DFT (r2SCAN) predicts that Cu3POSe3 (space group Cm) has a Frohlich constant for electrons of 0.338, an electron-polaron binding energy Eb of 8.7 meV, an electron polaron effective mass of 0.26 m0, a hole Fröhlich coupling constant of 0.547, a binding energy of the hole polaron of 14 meV and a hole polaron effective mass of 0.67 m0.
DFT (r2SCAN) predicts that tetragonal CaAg2O4 (space group I4_1/a, #88) has a Frohlich constant for electrons of 1.19, an electron-polaron binding energy Eb of 58 meV, an electron polaron effective mass of 2.4 m0, a hole Fröhlich coupling constant of 1.95, a binding energy of the hole polaron of 97 meV and a hole polaron effective mass of 6.0 m0.